Simulation summary

Formula & Space group & Theory & Remark & Result \\
\hline
YAg$_{4}$Zn$_{2}$ & I4/mmm & PET-OMat-S (machine-learned potential) & - & elastic constant C44 10.67 GPa; highest zone-centre vibration of the computed cell 193.2 cm⁻¹; Poisson's ratio (Hill average) 0.405; longitudinal speed of sound in a polycrystal 3.598 km/s; transverse speed of sound in a polycrystal 1.440 km/s; elastic Debye temperature 183.1 K \\
AuPt$_{2}$Zn & P4/mmm & PET-OMat-S (machine-learned potential) & - & elastic constant C44 61.80 GPa; Poisson's ratio (Hill average) 0.386; longitudinal speed of sound in a polycrystal 3.752 km/s; transverse speed of sound in a polycrystal 1.616 km/s; elastic Debye temperature 216.9 K \\
Rh$_{2}$Cu$_{3}$ & R$\bar{3}$m & MACE-MPA-0 (machine-learned potential) & - & elastic constant C44 54.62 GPa; Poisson's ratio (Hill average) 0.297; longitudinal speed of sound in a polycrystal 4.758 km/s; transverse speed of sound in a polycrystal 2.556 km/s; elastic Debye temperature 353.4 K \\
Y$_{4}$InAl & P$\bar{6}$m2 & PET-OMat-S (machine-learned potential) & - & elastic constant C44 31.55 GPa; Poisson's ratio (Hill average) 0.283; longitudinal speed of sound in a polycrystal 4.207 km/s; transverse speed of sound in a polycrystal 2.313 km/s; elastic Debye temperature 254.4 K \\
CuInAl$_{3}$GaSe$_{8}$ & R3m & SevenNet-0 (machine-learned potential) & - & elastic constant C44 15.04 GPa; Poisson's ratio (Hill average) 0.383; longitudinal speed of sound in a polycrystal 4.303 km/s; transverse speed of sound in a polycrystal 1.877 km/s; elastic Debye temperature 223.2 K \\
MgHg$_{2}$Te$_{3}$ & P3m1 & GGA-PBEsol & - & elastic constant C44 10.80 GPa; Poisson's ratio (Hill average) 0.355; longitudinal speed of sound in a polycrystal 2.937 km/s; transverse speed of sound in a polycrystal 1.392 km/s; elastic Debye temperature 143.7 K \\
CsRbSr$_{2}$Bi$_{2}$ & P4mm & PET-MAD-S 1.6 (machine-learned potential) & - & elastic constant C44 5.18 GPa; Poisson's ratio (Hill average) 0.240; longitudinal speed of sound in a polycrystal 2.323 km/s; transverse speed of sound in a polycrystal 1.358 km/s; elastic Debye temperature 122.4 K \\
LiBa$_{2}$SbO & P4/mmm & GGA-PBEsol & - & elastic constant C44 39.41 GPa; Poisson's ratio (Hill average) 0.230; longitudinal speed of sound in a polycrystal 4.001 km/s; transverse speed of sound in a polycrystal 2.368 km/s; elastic Debye temperature 262.5 K \\
Ag$_2$BeGeS$_4$ & I$\bar{4}$2m, no. 121 & PET-OMAD-S (machine-learned potential) & - & elastic constant C44 40.60 GPa; Poisson's ratio (Hill average) 0.325; longitudinal speed of sound in a polycrystal 4.947 km/s; transverse speed of sound in a polycrystal 2.519 km/s; elastic Debye temperature 313.8 K \\
Mn2Pb3Se2Te3 & R3m & SevenNet-l3i5 (machine-learned potential) & not the ground state & elastic constant C44 27.50 GPa; Poisson's ratio (Hill average) 0.293; longitudinal speed of sound in a polycrystal 3.035 km/s; transverse speed of sound in a polycrystal 1.642 km/s; elastic Debye temperature 177.7 K \\
CsNa$_{2}$TaS$_{4}$ & I$\bar{4}$2m & Hartree-Fock & - & elastic constant C44 8.87 GPa; Poisson's ratio (Hill average) 0.285; longitudinal speed of sound in a polycrystal 3.154 km/s; transverse speed of sound in a polycrystal 1.730 km/s; elastic Debye temperature 178.9 K \\
TlGeP & P3m1 & PET-MAD-S 1.6 (machine-learned potential) & - & elastic constant C44 24.81 GPa; Poisson's ratio (Hill average) 0.293; longitudinal speed of sound in a polycrystal 3.779 km/s; transverse speed of sound in a polycrystal 2.046 km/s; elastic Debye temperature 229.0 K \\